DFT results

At the r²SCAN level, AlCuMoNi [F-43m] (at the lattice parameters of TiNiCuAl) shows a mean distance to the nearest neighbour of 2.560 Å and a mean distance from the Mo site to its 8 nearest neighbours of 2.560 Å.
According to GGA-PBEsol, AlAs2Ga [P3m1] has a bulk modulus of 71 GPa.
According to LDA, AgF6Na [R-3] (remark: doubtful) has an electron effective mass of 5.86 electron masses.
At the r²SCAN level, Mg4NiRh [Cmmm] ((010) plane strained biaxially by -3%) (remark: without LO-TO splitting) shows a highest zone-center phonon of 337 cm⁻¹.